{"compound": "LaCeAg2O2Te2", "space_group": "P4mm", "method": "r2SCAN meta-GGA", "first-neighbor distance r(Ce–O) [Å]": 2.39, "first-neighbor distance r(La–O) [Å]": 2.41, "first-neighbor distance r(Ag–Te) [Å]": 2.89}
{"compound": "Cs3(SeO4)2", "space_group": "C2", "method": "r2SCAN meta-GGA", "first-neighbor distance r(Se–O) [Å]": 1.64, "first-neighbor distance r(Cs–O) [Å]": 3.05}
{"compound": "KInI2", "space_group": "P4/mmm", "method": "r2SCAN+rVV10", "first-neighbor distance r(In–I) [Å]": 3.47, "first-neighbor distance r(K–I) [Å]": 3.47}
{"compound": "lead iodate", "space_group": "Pbcn", "method": "r2SCAN+rVV10", "first-neighbor distance r(I–O) [Å]": 1.82, "first-neighbor distance r(Pb–O) [Å]": 2.41}
{"compound": "YAuSnTe3", "space_group": "P21/m", "method": "r2SCAN+rVV10", "first-neighbor distance r(Au–Te) [Å]": 2.74, "first-neighbor distance r(Y–Te) [Å]": 3.04, "first-neighbor distance r(Sn–Te) [Å]": 3.20}
{"compound": "MnAl10", "space_group": "Fd-3m", "method": "r2SCAN meta-GGA", "first-neighbor distance r(Mn–Al) [Å]": 2.53, "minimum Al–Al interatomic distance [Å]": 2.65}
{"compound": "NbPt3Zn2", "space_group": "P4/mmm", "method": "r2SCAN meta-GGA", "first-neighbor distance r(Pt–Zn) [Å]": 2.65, "first-neighbor distance r(Nb–Pt) [Å]": 2.82}
{"compound": "Pd7InSb2P2", "space_group": "I4/mmm", "method": "r2SCAN meta-GGA", "first-neighbor distance r(Pd–P) [Å]": 2.33, "first-neighbor distance r(Pd–Sb) [Å]": 2.70, "first-neighbor distance r(Pd–In) [Å]": 2.75}
{"compound": "TiCoRuGe", "space_group": "F-43m", "method": "r2SCAN meta-GGA", "first-neighbor distance r(Co–Ge) [Å]": 2.58, "first-neighbor distance r(Ti–Co) [Å]": 2.58, "first-neighbor distance r(Ti–Ru) [Å]": 2.58}
{"compound": "ZrTaSn", "space_group": "P4/nmm", "method": "r2SCAN meta-GGA", "minimum Ta–Ta interatomic distance [Å]": 2.83, "first-neighbor distance r(Ta–Sn) [Å]": 2.90, "first-neighbor distance r(Zr–Sn) [Å]": 2.93}
{"compound": "Cs3Ho2ScTe6", "space_group": "C2/m", "method": "r2SCAN+rVV10", "first-neighbor distance r(Sc–Te) [Å]": 2.98, "first-neighbor distance r(Ho–Te) [Å]": 3.07, "first-neighbor distance r(Cs–Te) [Å]": 3.74}
{"compound": "Cu9Zn2Ge", "space_group": "P4/mmm", "method": "r2SCAN meta-GGA", "minimum Cu–Cu interatomic distance [Å]": 2.55, "first-neighbor distance r(Cu–Zn) [Å]": 2.55, "first-neighbor distance r(Cu–Ge) [Å]": 2.57}
{"compound": "TiNbMo", "space_group": "P3m1", "method": "r2SCAN meta-GGA", "first-neighbor distance r(Nb–Mo) [Å]": 2.72, "first-neighbor distance r(Ti–Mo) [Å]": 2.76}
{"compound": "Yb2HfH8", "space_group": "Imm2", "method": "r2SCAN meta-GGA", "first-neighbor distance r(Hf–H) [Å]": 1.92, "first-neighbor distance r(Yb–H) [Å]": 2.20}
{"compound": "AgMg2AlS4", "space_group": "I-42m", "method": "r2SCAN meta-GGA", "first-neighbor distance r(Al–S) [Å]": 2.26, "first-neighbor distance r(Mg–S) [Å]": 2.45, "first-neighbor distance r(Ag–S) [Å]": 2.58}
{"compound": "BaZn2Ti2O7", "space_group": "Imm2", "method": "r2SCAN meta-GGA", "first-neighbor distance r(Ti–O) [Å]": 1.78, "first-neighbor distance r(Zn–O) [Å]": 1.99, "first-neighbor distance r(Ba–O) [Å]": 2.72}
{"compound": "CaSn(SO4)2", "space_group": "P-3m1", "method": "r2SCAN meta-GGA", "first-neighbor distance r(S–O) [Å]": 1.46, "first-neighbor distance r(Sn–O) [Å]": 2.47, "first-neighbor distance r(Ca–O) [Å]": 2.48}
{"compound": "GdCd3", "space_group": "P63/mmc", "method": "r2SCAN meta-GGA", "minimum Cd–Cd interatomic distance [Å]": 3.08, "first-neighbor distance r(Gd–Cd) [Å]": 3.18}
{"compound": "Zr2Fe2Ga", "space_group": "P4/mbm", "method": "r2SCAN meta-GGA", "minimum Fe–Fe interatomic distance [Å]": 2.24, "first-neighbor distance r(Zr–Fe) [Å]": 2.66, "first-neighbor distance r(Fe–Ga) [Å]": 2.79}
{"compound": "Na2PtRh2Se6", "space_group": "C2/m", "method": "r2SCAN meta-GGA", "first-neighbor distance r(Rh–Se) [Å]": 2.49, "first-neighbor distance r(Pt–Se) [Å]": 2.52, "first-neighbor distance r(Na–Se) [Å]": 2.99}
{"compound": "GaAlV2O6", "space_group": "R3", "method": "r2SCAN+U", "first-neighbor distance r(Al–O) [Å]": 1.86, "first-neighbor distance r(Ga–O) [Å]": 1.91, "first-neighbor distance r(V–O) [Å]": 1.99}
{"compound": "Ni5RhZn6", "space_group": "Cmmm", "method": "r2SCAN meta-GGA", "first-neighbor distance r(Ni–Zn) [Å]": 2.45, "first-neighbor distance r(Rh–Zn) [Å]": 2.52}
{"compound": "Hf4Ni3Ir", "space_group": "Pmm2", "method": "r2SCAN meta-GGA", "minimum Ni–Ni interatomic distance [Å]": 2.61, "first-neighbor distance r(Hf–Ni) [Å]": 2.62, "first-neighbor distance r(Hf–Ir) [Å]": 2.69}
{"compound": "Au3InTiTe4", "space_group": "P-43m", "method": "r2SCAN+rVV10", "first-neighbor distance r(Ti–Te) [Å]": 2.64, "first-neighbor distance r(Au–Te) [Å]": 2.77, "first-neighbor distance r(In–Te) [Å]": 3.02}